DFT results

Compound	System	Functional	Remark	Result
amorphous SiO$_{2}$ with 4.1×10¹⁴ OH/cm²	tricarbonyl(trimethylenemethane)ruthenium adsorbed on a full inhibitor layer of acetic acid (bound by AcOH + OH* → C2H3O2* + H2O; 3.4 per nm²), 1.45 nm² supercell	transition-state theory on optB88-vdW//r2SCAN+rVV10	not checked against measurements; one patch of a glass that a learned potential made; the slab has a lower form; with estimated vibrations	Arrhenius parameter E$_{a}$ of molecular desorption at 250 °C 0.68 eV; log10 of the first-order rate constant for molecular desorption in s⁻¹ at 150 °C 9.4; log10 of the first-order rate constant for molecular desorption in s⁻¹ at 250 °C 11.0; log10 of the first-order rate constant for molecular desorption in s⁻¹ at 350 °C 12.0
clean copper (111) surface	(cyclopentadienyl)tris(dimethylamido)hafnium adsorbed on a full inhibitor layer of butyl(dimethylamino)dimethylsilane (bound by SiMe2(nBu)(NMe2) → SiC8H20N* + ½ H2; 1.3 per nm²), 1.48 nm² supercell	transition-state theory on rev-vdW-DF2//r2SCAN+rVV10	not checked against measurements; with estimated vibrations	Arrhenius parameter E$_{a}$ of molecular desorption at 250 °C 0.68 eV; log10 of the first-order rate constant for molecular desorption in s⁻¹ at 150 °C 11.0; log10 of the first-order rate constant for molecular desorption in s⁻¹ at 250 °C 12.6
amorphous HfO2 with 6.7 OH per nm²	pyrrole adsorbed, 1.19 nm² cell	transition-state theory on rev-vdW-DF2//r2SCAN+rVV10	not checked against measurements; one patch of a glass that a learned potential made	Arrhenius parameter E$_{a}$ of molecular desorption at 250 °C 0.59 eV; log10 of the first-order rate constant for molecular desorption in s⁻¹ at 150 °C 9.6; log10 of the first-order rate constant for molecular desorption in s⁻¹ at 250 °C 11.0; log10 of the first-order rate constant for molecular desorption in s⁻¹ at 350 °C 11.9; log10 of the first-order rate constant for molecular desorption in s⁻¹ at 450 °C 12.5
clean tungsten (110) surface	SiH2I2 adsorbed on a full inhibitor layer of (dimethylamino)trimethylsilane (bound by SiMe3(NMe2) → SiC5H14N* + ½ H2; 2.0 per nm²), less one molecule per cell,, 1.48 nm² supercell	transition-state theory on r2SCAN+rVV10	not checked against measurements; with estimated vibrations	Arrhenius parameter E$_{a}$ of molecular desorption at 400 °C 3.52 eV; log10 of the pre-exponential factor for molecular desorption in s⁻¹ at 400 °C 17.3; log10 of the first-order rate constant for molecular desorption in s⁻¹ at 250 °C -16.7; log10 of the first-order rate constant for molecular desorption in s⁻¹ at 400 °C -9.1; log10 of the first-order rate constant for molecular desorption in s⁻¹ at 550 °C -4.3
bare TiN(100)	methanethiol adsorbed, 1.16 nm² cell	transition-state theory on r2SCAN+rVV10	not checked against measurements	Arrhenius parameter E$_{a}$ of molecular desorption at 250 °C 0.70 eV; log10 of the pre-exponential factor for molecular desorption in s⁻¹ at 250 °C 16.1; log10 of the first-order rate constant for molecular desorption in s⁻¹ at 150 °C 7.8; log10 of the first-order rate constant for molecular desorption in s⁻¹ at 250 °C 9.4; log10 of the first-order rate constant for molecular desorption in s⁻¹ at 350 °C 10.4; log10 of the first-order rate constant for molecular desorption in s⁻¹ at 450 °C 11.2
clean molybdenum (110) surface	bis(acetylacetonato)dioxomolybdenum adsorbed on a full inhibitor layer of bis(dimethylamino)dimethylsilane (bound by SiMe2(NMe2)2 → SiC6H17N2* + ½ H2; 2.0 per nm²), less one molecule per cell,, 1.54 nm² supercell	transition-state theory on optB88-vdW//r2SCAN+rVV10	not checked against measurements; with estimated vibrations	Arrhenius parameter E$_{a}$ of molecular desorption at 250 °C 5.53 eV; log10 of the first-order rate constant for molecular desorption in s⁻¹ at 150 °C -43.6; log10 of the first-order rate constant for molecular desorption in s⁻¹ at 250 °C -31.0; log10 of the first-order rate constant for molecular desorption in s⁻¹ at 350 °C -22.5
amorphous Al$_{2}$O$_{3}$ with 7.2×10¹⁴ OH/cm²	Mo(CO)6 adsorbed on a full inhibitor layer of butanoic acid (bound by nPrCOOH + OH* → C4H7O2* + H2O; 4.5 per nm²), 1.11 nm² supercell	transition-state theory on optB88-vdW//r2SCAN+rVV10	not checked against measurements; one patch of a glass that a learned potential made; the slab has a lower form; with estimated vibrations	Arrhenius parameter E$_{a}$ of molecular desorption at 250 °C 0.53 eV; log10 of the first-order rate constant for molecular desorption in s⁻¹ at 150 °C 10.1; log10 of the first-order rate constant for molecular desorption in s⁻¹ at 250 °C 11.3; log10 of the first-order rate constant for molecular desorption in s⁻¹ at 350 °C 12.1
NH$_{2}$/NH-terminated amorphous Si$_{3}$N$_{4}$ (4.3 NH$_{2}$/nm², 4.3 NH/nm²)	tricarbonyl(trimethylenemethane)ruthenium adsorbed on a full inhibitor layer of dichlorodimethylsilane (bound by SiMe2Cl2 + H* → SiC2H6Cl* + HCl; 2.6 per nm²), less one molecule per cell,, 1.16 nm² supercell	transition-state theory on HSE06-D3(BJ)//r2SCAN+rVV10	not checked against measurements; one patch of a glass that a learned potential made; the slab has a lower form; with estimated vibrations	Arrhenius parameter E$_{a}$ of molecular desorption at 250 °C 0.51 eV; log10 of the first-order rate constant for molecular desorption in s⁻¹ at 150 °C 11.5; log10 of the first-order rate constant for molecular desorption in s⁻¹ at 250 °C 12.7
hydroxylated m-ZrO$_{2}$(-111) surface (4.5 bridging OH/nm²)	bis(ethylcyclopentadienyl)ruthenium adsorbed on a full inhibitor layer of bis(dimethylamino)dimethylsilane (bound by SiMe2(NMe2)2 + H* → SiC4H12N* + C2H7N; 2.3 per nm²), less one molecule per cell,, 1.33 nm² supercell	transition-state theory on optB88-vdW//r2SCAN+rVV10	not checked against measurements; with estimated vibrations	Arrhenius parameter E$_{a}$ of molecular desorption at 250 °C 1.28 eV; log10 of the first-order rate constant for molecular desorption in s⁻¹ at 150 °C 2.9; log10 of the first-order rate constant for molecular desorption in s⁻¹ at 250 °C 5.9; log10 of the first-order rate constant for molecular desorption in s⁻¹ at 350 °C 7.8
model native oxide of W: a-WO$_{3}$, 4.1 OH nm⁻²	(cyclopentadienyl)trimethoxohafnium adsorbed, 1.46 nm² supercell	transition-state theory on optB88-vdW//r2SCAN+rVV10	not checked against measurements; a structure isn't fully relaxed; one patch of a glass that a learned potential made; the adsorbed molecule has a nearly broken bond	Arrhenius parameter E$_{a}$ of molecular desorption at 250 °C 1.87 eV; log10 of the first-order rate constant for molecular desorption in s⁻¹ at 150 °C 0.5; log10 of the first-order rate constant for molecular desorption in s⁻¹ at 250 °C 4.8; log10 of the first-order rate constant for molecular desorption in s⁻¹ at 350 °C 7.7; log10 of the first-order rate constant for molecular desorption in s⁻¹ at 450 °C 9.7
bare Ru(0001)	(cyclopentadienyl)tris(dimethylamido)hafnium adsorbed on a full inhibitor layer of isopropanol (bound by iPrOH → C3H7O* + ½ H2; 3.8 per nm²), less one molecule per cell,, 1.57 nm² cell	transition-state theory on optB88-vdW//r2SCAN+rVV10	not checked against measurements; with estimated vibrations	Arrhenius parameter E$_{a}$ of molecular desorption at 250 °C 1.30 eV; log10 of the first-order rate constant for molecular desorption in s⁻¹ at 150 °C 8.3; log10 of the first-order rate constant for molecular desorption in s⁻¹ at 250 °C 11.3
bare WC(0001), ending in W	MoCl5 adsorbed on a full inhibitor layer of aniline (bound by aniline → C6H6N* + ½ H2; 3.4 per nm²), less one molecule per cell,, 0.88 nm² supercell	transition-state theory on rev-vdW-DF2//r2SCAN+rVV10	not checked against measurements; with estimated vibrations	Arrhenius parameter E$_{a}$ of molecular desorption at 400 °C 3.33 eV; log10 of the first-order rate constant for molecular desorption in s⁻¹ at 250 °C -13.1; log10 of the first-order rate constant for molecular desorption in s⁻¹ at 400 °C -5.9; log10 of the first-order rate constant for molecular desorption in s⁻¹ at 550 °C -1.4
OH-terminated amorphous TiO$_{2}$ (4.1 groups/nm²) bearing Ru(dmbd)(CO)$_{2}$* formed from Ru(dmbd)(CO)$_{3}$ by CO elimination	H2 adsorbed, 1.46 nm² supercell	transition-state theory on rev-vdW-DF2//r2SCAN+rVV10	not checked against measurements; one patch of a glass that a learned potential made	Arrhenius parameter E$_{a}$ of molecular desorption at 250 °C 0.09 eV; log10 of the first-order rate constant for molecular desorption in s⁻¹ at 150 °C 12.4; log10 of the first-order rate constant for molecular desorption in s⁻¹ at 250 °C 12.6; log10 of the first-order rate constant for molecular desorption in s⁻¹ at 350 °C 12.8; log10 of the first-order rate constant for molecular desorption in s⁻¹ at 450 °C 12.8